Q: What does DFT-r2SCAN give for Na2CaPbCl6 (R3, no. 146)?
A: The conduction-band effective mass is 1.41 m_e.

Task: estimate the TASK result for CaBeSbH (P3m1).
Answer: conduction-band effective mass 0.43 m_e